According to transition-state theory on HSE06-D3(BJ)//r²SCAN+rVV10, the reaction O-H* + RuO4 → O-RuO3(OH)* on hydroxylated monoclinic ZrO2(-111), with 4.5 bridging OH per nm² (1.33 nm² cell, gas at 10 Pa) (remark: r2SCAN+rVV10 missed its lab check on sticking probabilities; includes a rearrangement of the surface; other bonds change too; the product can fall back, so it assumes a further step that takes 1 s) has a log10 of the net rate per site in s⁻¹, ignoring competing reactions (150 °C) of -2.0, a log10 of the net rate per site in s⁻¹, ignoring competing reactions (250 °C) of -3.0, a log10 of the net rate per site in s⁻¹, ignoring competing reactions (350 °C) of -4.6 and a log10 of the net rate per site in s⁻¹, ignoring competing reactions (450 °C) of -5.7.
At the ωB97M-V//PBE0-D3(BJ) level, the gas-phase reaction Al(dmap)Cl2 → Al(dmap)Cl + Cl (dmap: 1-dimethylamino-2-propoxide) (remark: not checked against measurements) shows a reaction enthalpy at 298 K of 539.2 kJ/mol.
At the PBEsol ΔSCF on r²SCAN+rVV10 geometries level, a surface W atom (bonded to 10 W, and to Cl and Mo of the adsorbate; level with the adsorbate-free surface's top heavy atom; one of 2 alike) beside intact adsorbed MoCl5 on bare (110)-oriented tungsten surface (coverage 0.88 × 10¹⁴ cm⁻²) (remark: its lab check passed, but had no case like this; may be in another magnetic state; at best metastable, as a reacted form is lower) shows a core-level W 4f7/2 binding energy (from the Fermi level, calibrated to one measured line) of 31.13 eV and a core-level W 4f7/2 binding-energy shift (relative to the substrate's own line) of -0.26 eV.
At the DD-PBE0 on HSE06 geometries level, H at an interstitial site adjacent to Si on the C site in 4H-carborundum [P6_3mc, No. 186] (4H polytype, charge 0, spin 1/2, on the hexagonal site of C, about Cs symmetry, nucleus: Si with 3 C at 1.87 Å and 1 Si at 2.15 Å, 2.5 Å from the atom with the most spin, mean of 2 alike) (remark: this charge is never the stable one; the isotropic part lacks core polarization) shows an isotropic ²⁹Si hyperfine coupling a of -28.9 MHz and an axial ²⁹Si hyperfine coupling b (A∥ = a + 2b) of -2.79 MHz.
At the PBEsol on HSE06 geometries level, W on Ti's site in rutile TiO2 [P42/mnm] (charge +1, spin 1/2, about D2h symmetry, nucleus: O with 2 Ti at 1.96 to 2.00 Å and 1 W at 1.98 Å, 1.98 Å from the atom with the most spin, mean of 4 alike) (remark: the sign means little, as η is near 1) shows a quadrupole coupling eQVzz/h of ¹⁷O of -1.33 MHz.
According to r2SCAN meta-GGA, a free-standing 0.47 nm diameter [100] nanowire of RuSi (ruthenium monosilicide) [Pm-3m, No. 221] (modeled as a periodic Ru2Si2 cell of 4 atoms) (remark: not checked against measurements) has an excess energy over the bulk crystal (0 K) of 1.747 eV/atom and an excess energy per nominal surface area (0 K) of 2.63 J/m².
According to r2SCAN meta-GGA, wurtzite Al0.75Sc0.25N:Ca (6.25% of cation sites) with compensating N vacancies (2.08% of N sites) (stress-free, Al33Sc12Ca3N47 SQS supercell, one configuration, monodomain) (remark: the same calculation in r2SCAN+rVV10 missed its lab check) has a piezoelectric constant d33 of 22.1 pm/V, a piezoelectric constant d31 of -6.9 pm/V, a piezoelectric constant d15 of -3.3 pm/V and a piezoelectric constant d33,f of a clamped film (along c) of 14.47 pm/V.
At the HSE06 hybrid DFT level, Te on Si's site in diamond cubic Si [Fd-3m] (in its lowest form at each charge) (remark: a charge isn't stable at this strain) shows a transition level above the valence band top at +2% biaxial strain in the (001) plane (+1/0) of 0.821 eV.